[r2SCAN] underdense amorphous InGaZnO4 of density 4.75 g/cm³, Zn atom (bonded to 4 O; 3.02 Å from the defect) at interstitial H (charge -1; as a hydroxyl; nearest metals Ga at 2.3 Å, Zn at 2.5 Å, Ga at 2.7 Å, Ga at 2.8 Å and Zn at 3.0 Å) (remark: not checked against measurements; a learned potential made the glass; it may ionize in a larger cell; metals trap two of the electrons, and in HSE06 such forms are almost never as stable as charge +1; includes a lasting rearrangement of the glass; without the cell's charged background, about 0.2 eV higher per unit of positive charge; with the core hole its sign may differ): Zn 1s BE shift (initial state only) vs. mean Zn BE of the defect-free film = -0.53 eV, Zn 1s binding energy shift without final-state effects, relative to the same atom in the absence of the defect = 0.20 eV
[r2SCAN] amorphous In-Ga-Zn-O (In:Ga:Zn = 1:1:2), Zn atom (bonded to 4 O; 3.46 Å from the defect) at an O vacancy (charge +2; the missing O was bonded to 2 Ga and 1 Zn; nearest metals Ga at 2.1 Å, Zn at 2.4 Å, Zn at 3.1 Å, Ga at 3.2 Å and Zn at 3.5 Å) (remark: not checked against measurements; a learned potential made the glass; without the cell's charged background, about 0.2 eV higher per unit of positive charge; with the core hole its sign may differ): Zn 1s BE shift (initial state only) vs. mean Zn BE of the defect-free film = 0.20 eV, Zn 1s binding energy shift without final-state effects, relative to the same atom in the absence of the defect = -0.04 eV
[r2SCAN] amorphous oxide of Ga and Zn in the atomic ratio 1:1, Zn atom (bonded to 4 O; 3.50 Å from the defect) at an O vacancy holding one H (charge +1; as H on metal; the missing O was bonded to 3 Ga; nearest metals Ga at 1.7 Å, Ga at 2.0 Å, Ga at 2.7 Å, Zn at 3.2 Å and Zn at 3.2 Å) (remark: not checked against measurements; a learned potential made the glass; without the cell's charged background, about 0.2 eV higher per unit of positive charge; with the core hole its sign may differ): Zn 1s BE shift (initial state only) vs. mean Zn BE of the defect-free film = -0.05 eV, Zn 1s binding energy shift without final-state effects, relative to the same atom in the absence of the defect = 0.00 eV
[r2SCAN] amorphous In-Ga-Zn-O (In:Ga:Zn = 1:1:4), Zn atom (bonded to 4 O; 2.48 Å from the defect) at an O vacancy (charge 0; the missing O was bonded to 1 In, 1 Ga and 1 Zn; nearest metals Ga at 1.4 Å, In at 1.8 Å, Zn at 2.5 Å, In at 3.5 Å and In at 3.5 Å) (remark: not checked against measurements; a learned potential made the glass; with the core hole its sign may differ): Zn 1s BE shift (initial state only) vs. mean Zn BE of the defect-free film = 0.34 eV, Zn 1s binding energy shift without final-state effects, relative to the same atom in the absence of the defect = 0.41 eV
[r2SCAN] amorphous In-Ga-Zn-O (In:Ga:Zn = 2:1:1), Zn atom (bonded to 3 O; to 4 O without the defect; 2.71 Å from the defect) at interstitial H (charge -1; as a hydroxyl; nearest metals In at 2.5 Å, In at 2.7 Å, Zn at 2.7 Å, In at 2.8 Å and Ga at 3.0 Å) (remark: not checked against measurements; a learned potential made the glass; metals trap two of the electrons, and in HSE06 such forms are almost never as stable as charge +1; includes a lasting rearrangement of the glass; without the cell's charged background, about 0.2 eV higher per unit of positive charge; with the core hole its sign may differ): Zn 1s BE shift (initial state only) vs. mean Zn BE of the defect-free film = 1.26 eV, Zn 1s binding energy shift without final-state effects, relative to the same atom in the absence of the defect = 1.26 eV
[r2SCAN] amorphous In-Ga-Zn-O (In:Ga:Zn = 1:3:2), Zn atom (bonded to 4 O; 3.42 Å from the defect) at interstitial H (charge -1; as H on metal; nearest metals Ga at 1.6 Å, Zn at 2.0 Å, Ga at 2.6 Å, Ga at 2.9 Å and Ga at 3.0 Å) (remark: not checked against measurements; a learned potential made the glass; usually not the lowest form at this charge; without the cell's charged background, about 0.2 eV higher per unit of positive charge; with the core hole its sign may differ): Zn 1s BE shift (initial state only) vs. mean Zn BE of the defect-free film = -0.44 eV, Zn 1s binding energy shift without final-state effects, relative to the same atom in the absence of the defect = -0.29 eV
[r2SCAN] amorphous oxide of In and Zn in the atomic ratio 1:1, Zn atom (bonded to 4 O; 3.87 Å from the defect) at an O vacancy holding one H (charge -1; as H on metal; the missing O was bonded to 4 In; nearest metals In at 1.9 Å, In at 2.1 Å, In at 2.3 Å, In at 2.6 Å and Zn at 3.1 Å) (remark: not checked against measurements; a learned potential made the glass; it may ionize in a larger cell; metals trap two of the electrons, and in HSE06 such forms are almost never as stable as charge +1; without the cell's charged background, about 0.2 eV higher per unit of positive charge; with the core hole its sign may differ): Zn 1s BE shift (initial state only) vs. mean Zn BE of the defect-free film = -0.21 eV, Zn 1s binding energy shift without final-state effects, relative to the same atom in the absence of the defect = -0.07 eV